Calculated properties

At the r²SCAN+rVV10 level, one Ne atom in amorphous SiO2 with one OH group to six Si (modelled as Si36O75H6) (at one cell's lowest site, centred 3.01 Å from the nearest atom of the undisturbed glass, closest contact Ne to H 3.01 Å) (remark: not checked against measurements; the glass is a bond-switching model) shows a binding energy of the dissolved species in the host (free gas as zero, negative if bound) of -0.16 eV and an E_sol(with ZPE) − E_sol(without ZPE) of 0.01 eV.
According to RPBE on rescaled r²SCAN geometries, the V_Ta–O complex in tantalum(III) nitride (TaN) (space group P-62m, No. 189) (lowest-energy Ta site, O coordinated by 3 Ta and 6 N, vacancy formation energy included, O from H2O with H2 released, Ta referenced to the pure element) (remark: not checked against measurements) has an E_sol (no ZPE) of 2.87 eV and a solution energy E_sol with r²SCAN ZPE of 2.69 eV.
At the PBEsol on r²SCAN geometries level, In on Ti's site in TiSi2 (space group Fddd) (rich limits set by the pure elements or spontaneous vacancies, ignoring other compounds) (remark: not checked against measurements) shows a solution energy of In under Ti-rich conditions, relative to bulk In of 4.29 eV and a solution energy of In under Si-rich conditions, relative to bulk In of 2.28 eV.
According to RPBE on r²SCAN geometries, Pd on Ni's site in NiSi (space group Pnma) (remark: not checked against measurements) has a solution energy of Pd relative to bulk Pd and bulk Ni of 0.18 eV.
At the PBEsol on r²SCAN geometries level, an extra Ca atom in organosilicate glass (SiCOH) with CH2 as a quarter of its bridges (charge +2, Fermi level at mid-gap, mean over cells' lowest sites) (remark: not checked against measurements; the glass is a bond-switching model) shows a dissolution energy relative to bulk Ca of -0.66 eV and a solution energy relative to a free calcium atom of -2.76 eV.
At the r²SCAN level, Sn on Zr's site in ZrN (space group Fm-3m) (rich limits set by the pure elements or spontaneous vacancies, ignoring other compounds) (remark: not checked against measurements) shows a solution energy of Sn under Zr-rich conditions, relative to bulk Sn of 5.95 eV and a solution energy of Sn under N-rich conditions, relative to bulk Sn of 3.73 eV.
According to DD-PBE0 on r²SCAN geometries, one additional Cu atom in normal-density a-SiO2 (bond-switching model) (in charge state -1, EF = (E_VBM + E_CBM)/2, averaged over the most favourable site per cell) (remark: not checked against measurements; the glass is a bond-switching model) has a solution energy relative to a free copper atom of 2.12 eV.
According to RPBE on rescaled r²SCAN geometries, O trapped at a vacancy of Al in ScAl (space group Pm-3m) (O next to 1 Al and 4 Sc, including the vacancy's formation, O taken from O2 gas, removed Al referred to the pure element) (remark: not checked against measurements) has an E_sol (no ZPE) of -3.46 eV and a solution energy E_sol with r²SCAN ZPE of -3.43 eV.